First-principles data

Zr2V3Ir in P63/mmc, Hf substituting for Zr, 8.33% Hf by r²SCAN => density of states within about 0.4 eV of the Fermi energy 0.940 states/eV per atom
Ge15SbSi32 in P3m1 by r²SCAN => cell length a 7.788 angstrom, c lattice constant 19.38 angstrom
ScVSb (scandium vanadium antimonide), (001)-oriented film, approximately 13 Å thick, indexed in the ordered unit cell, with Y on the outermost Sc sites by r²SCAN => density of states within about 0.2 eV of the Fermi energy 0.648 states/eV per atom, spin polarisation of the electronic states near the Fermi level -1.38 %, maximum local spin moment 0.501 Bohr magnetons
2H-niobium(IV) sulfide, Re_Nb defect, x_Re = 12.5% by r2SCAN+D3(BJ) => cell length a 3.304 angstrom, c lattice constant 11.98 angstrom, average distance from the impurity site to the 6 nearest atoms 2.411 angstrom, ΔV/V (per-atom volumes) -1.211 %
SrIrSi in P4/nmm, neutral H interstitial, 24-atom cell by GGA-PBEsol => density of states within about 0.4 eV of the Fermi energy 0.447 states/eV per atom
K₄CdBr₆ (potassium cadmium bromide) in R3̄c, V_K[0] defect (6-fold site), 44 atoms/cell by r²SCAN => calculated widest gap in the density of states around EF 3.936 eV, calculated gap between the highest occupied and lowest unoccupied levels 0.000 eV
CdMgSSe in Pmn2₁ by HSEsol => calculated band gap 2.28 eV
Au₆Sn₂Bi₃Sb (gold tin bismuth antimonide) in Amm2 by GGA-PBEsol => E_f -0.06 eV per atom
CaInVF₆ (calcium indium vanadium fluoride) in P312, Fᵢ[0] defect, 27 atoms/cell by GGA-PBEsol => net μ_spin per cell 5 Bohr magnetons, maximum local spin moment 1.353 Bohr magnetons
Sc₆FeCoAg₄ intermetallic in Amm2 by optB86b-vdW (remark: doubtful: it includes the strain energy of another functional's geometry) => E_f -0.28 eV per atom
alpha-elemental boron, Co_B defect (7-fold site), 1 in every 48 substituted by r²SCAN => substitution energy E_sub 1.32 eV
InAl2B2As5 in Cm, (010) surface, 5.6 Å film by BEEF-vdW => ionisation energy 5.30 eV
TiNi2CuAl2 in Amm2, neutral B interstitial, 24-atom cell by r²SCAN => density of states within about 0.4 eV of the Fermi energy 0.608 states/eV per atom
HgTeCl in P1̄, two-dimensional crystal, thickness of 3 layers by r2SCAN+D3(BJ) => calculated band gap 1.10 eV
Sc2Se3 in Fddd, (010) surface, 5.4 Å film by r²SCAN => surface energy σ 0.46 J m-2
Cs2CaCd2O4 in C2/m, F substituting for O (6-fold site), 1 in 12 by r²SCAN => substitution energy E_sub -1.11 eV
Al$_{6}$Ge$_{5}$ (aluminum germanide) in R-3c, Bi-on-Al substitution, site fraction 1/24 by HSE => substitution energy E_sub 1.77 eV
RhPoBr in C2/m, sheet, 1 layer by HSE06+D3 => average nearest-neighbor distance 2.633 angstrom, distance between the outermost atomic planes 2.922 angstrom, cell length a 3.777 angstrom, lattice constant b 6.792 angstrom
Y₂SnN (yttrium tin nitride) in P6₃/mmc, C_N defect, 1 in every 8 substituted by GGA-PBEsol => substitution energy E_sub 2.55 eV
Pb₇S₃Se₃Te in Cm, V_Se[0] defect (site 2 of 3), 42 atoms per supercell, pure elements as reference by r²SCAN => formation energy E_f 2.52 eV
ordered CdS₀.₂₅Te₀.₇₅ in Pmm2, Cl_S defect, 1 in every 4 substituted by PET-OMAD-S (machine-learned potential) => substitution energy E_sub -0.04 eV
Y₂La₄PSb₅ in P1̄ by PET-OMat-S (machine-learned potential) => bulk modulus B0 55 GPa
MgCu₅ intermetallic in C2/m, (100) facet, t_film = 11.6 Å by MS0 (remark: doubtful: it includes the strain energy of another functional's geometry) => surface energy σ 1.71 J m-2
LaY₆LuSi₈ (lanthanum yttrium lutetium silicide) in Cm by optB88-vdW => density of states within about 0.4 eV of the Fermi energy 0.624 states/eV per atom